Simulation summary

[r2SCAN] G-phase MnAl₁₂, Au on the Al site (Au_Al), 8.33% Au doping: density of states N(E) averaged over approximately EF ± 0.4 eV = 0.410 states/eV per atom
[HSE06] triclinic K₂H₂SeS in P1 (remark: doubtful: it includes the strain energy of another functional's geometry): ΔE_mix vs. Cc KHSe and Cc KHS = 0.374 meV/atom
[r2SCAN] Ti4Nb3N7 in C2/m, neutral C interstitial, 42-atom cell: density of states N(E) averaged over approximately EF ± 0.4 eV = 0.355 states/eV per atom
[mBEEF] rhombohedral As₂Te₃, Bi on the As site (Bi_As), on 1 of 14 sublattice sites (remark: doubtful: it includes the strain energy of another functional's geometry): substitutional energy = -0.34 eV
[HSE06] orthorhombic BaRh₂In₅ (010) surface in Immm, 11.7 Å thick film (remark: doubtful: it includes the strain energy of another functional's geometry): surface energy σ = 0.87 J/m²
[PET-OMat-S (machine-learned potential)] Sc6Al2CN in I4/mmm, Zn substituting for Al, 1 in 6: substitutional energy = 0.60 eV
[r2SCAN] HfZrSn in Pnma, neutral Hf-on-Sn antisite, 24-atom cell, from the pure elements: formation energy = 1.69 eV
[rev-vdW-DF2] tetragonal AuGeP₂ in I-42d, neutral antisite Ge on the P sublattice (Ge_P), 32-site supercell: density of states N(E) averaged over approximately EF ± 0.4 eV = 0.396 states/eV per atom